## La2Y3Pd2 [C2/m], (001) surface, ending in half a plane of Y over La
r2SCAN meta-GGA results
outward relaxation of surface Y atoms relative to the slab center: -0.26 angstrom

## Na1 O4 Rh1 Zr1 [Imma, no. 74], sodium-on-rhodium antisite
HSE06 hybrid DFT results
remark: further charges may be stable
(−1/−2) level relative to the valence band maximum: 0.84 eV
(−1/−2) level's depth below the conduction band minimum: 2.24 eV

## H6 Mg1 Sr2 [P3̄m1, no. 164], scandium at the magnesium position, at the chemical potentials of the host's decomposition phases
r2SCAN with HSE06 band edges results
remark: further charges may be stable
formation energy (E_F = E_g/2): 0.12 eV

## diamond (carbon), phosphorus on a lattice site complexed with a carbon vacancy
r2SCAN meta-GGA results
(+1/0) level relative to the valence band maximum: -0.07 eV
(0/−1) level relative to the valence band maximum: 0.66 eV

## silicon carbide (SiC) [P3m1, no. 156], aluminum at the silicon position, on the 1b lattice site, (x, y, z) = (1/3, 2/3, 0.2)
r2SCAN with HSE06 band edges results
remark: further charges may be stable
N_unpaired (q = 0): 1
N_unpaired (q = -1): 0.00

## Ba7SrTi8O24 [I4mm], (100) surface, ending in Ti8O16 over Ba7SrO8, from the bulk band edges
HSE06 hybrid DFT results
EA: 4.00 eV

## B3 Co1 Ti1 [Cmcm, no. 63]
r2SCAN meta-GGA results
V/N: 8.2 Å^3/atom

## Ca1 Ge1 Mg3 N4 [Cm, no. 8], lithium at the magnesium position, 2a site at x = 0.79, y = 0, z = 0.15, in equilibrium with the competing phases the host would decompose into
r2SCAN with HSE06 band edges results
remark: further charges may be stable
formation energy (E_F = E_g/2): 1.28 eV

## copper zinc silicon selenide (Cu₂ZnSiSe₄) [Pmn2₁, no. 31], silicon-on-zinc antisite, Δμ at the growth limit of lowest defect ΔH_f
r2SCAN with HSE06 band edges results
remark: further charges may be stable
formation energy (E_F = E_g/2): 2.02 eV

## La11 O24 Y5 [C2, no. 5], (001) surface, LaO₂ termination above Y₂O₂, LaO₂ and LaO₂, from the bulk band edges
HSE06 hybrid DFT results
EA: 0.84 eV

## Zr1.5Hf0.5Si [I4/mcm], random alloy
r2SCAN meta-GGA results
formation energy per atom: -0.81 eV/atom

## InS [R3m], S vacancy, site 3a at 0 0 0.5
r2SCAN+rVV10 with HSE06 band edges results
emission bandwidth at 300 K for hole capture by a center of charge -1: 0.30 eV

## Bi3 Sb1 Te6 [P2₁/m, no. 11], (101̄) surface, Te termination above Bi, from the bulk band edges
r2SCAN+rVV10 results
EA: 4.48 eV

## Ga2 Mg2 S2 Se3 [P3̄m1, no. 164], (0001) surface, Se termination above Ga
r2SCAN+rVV10 results
outward relaxation of surface Se atoms relative to the slab center: 0.00 angstrom

## monoclinic hafnium oxide, sulfur at the oxygen position complexed with an oxygen vacancy defect
r2SCAN meta-GGA results
remark: S_O–v_O(+8) is lower with its parts further apart; S_O–v_O(+8) has rearranged away from the named sites; S_O–v_O(+8) may not be converged; the host may rearrange around S_O–v_O(+8); the host may rearrange around S_O(+6); S_O(+6) may not be converged; a level of S_O–v_O may be missing
association energy (energy cost of separating the pair) for S_O⁺⁶ + Vac_O⁺² ⇌ (S_O–Vac_O)⁺⁸: -1.73 eV

## Cd1 Nd1 Ni4 [F4̄3m, no. 216], (111) surface, Ni termination above Nd
r2SCAN meta-GGA results
workfunction: 3.48 eV

## Ga1 Ho3 O6 [Cmc2₁, no. 36], (100) surface, a half-occupied layer of O termination above Ho, a half-occupied layer of O and HoGaO₂, from the bulk band edges
r2SCAN meta-GGA results
remark: 4f levels left out
valence band maximum below the vacuum level: 5.99 eV

## B4 Ca1 S7 [Pmn2₁, no. 31], boron-on-sulfur antisite, at (0.24, 0.84, 0.51) on the 4b Wyckoff position
r2SCAN with HSE06 band edges results
remark: further charges may be stable
N_unpaired (q = +2): 1
N_unpaired (q = +1): 0.00
N_unpaired (q = -1): 0.00
N_unpaired (q = -2): 1
N_unpaired (q = -3): 0.00

## F1 O4 Sb3 [P2₁/c, no. 14], oxygen vacancy defect, Wyck. 4e, frac. coords [0.38, 0.17, 0.53]
HSE06 hybrid DFT results
remark: further charges may be stable
(+2/0) level relative to the valence band maximum: 1.84 eV
(+2/0) level's depth below the conduction band minimum: 2.15 eV
(0/−2) level relative to the valence band maximum: 3.16 eV
(0/−2) level's depth below the conduction band minimum: 0.82 eV

## MnTe2S6 [C2/m], (100) surface, ending in S over Te, from the bulk band edges
r2SCAN+rVV10 results
EA: 5.60 eV

## Ba1 Mg1 O2 [P4/nmm, no. 129], nitrogen at the oxygen position, multiplicity 2, Wyckoff letter c, fractional position 0.25, 0.25, 0.66
r2SCAN with HSE06 band edges results
zero-phonon line (ZPL) for hole capture at q = -1: 2.52 eV
relaxation energy for hole capture in charge state -1: 0.76 eV
mean phonon energy of the q → q + 1 hole-capture transition with q = -1: 42 meV
HR factor S, lower limit (h⁺ capture, charge state -1): 18.0
crossing-point barrier for nonradiative multiphonon hole capture by the center in charge state -1: 1.01 eV
emission peak energy for radiative hole capture in charge state -1: 1.76 eV

## GaAl3N4 [Pm], N on Al's site, site 1b at 1.0 0.5 0.5, in the growth that favours it most
r2SCAN with HSE06 band edges results
formation energy (E_F = E_g/2): 8.98 eV

## chalcopyrite BeGeN₂, (101) surface, a half-occupied layer of N termination above Be, from the bulk band edges
HSE06 hybrid DFT results
valence band maximum below the vacuum level: 7.34 eV

## C1 Ga1 Sc3 [Pm3̄m, no. 221], (111) surface, a half-occupied layer of C termination above Sc₃Ga
r2SCAN meta-GGA results
E_surf: 2.23 J/m2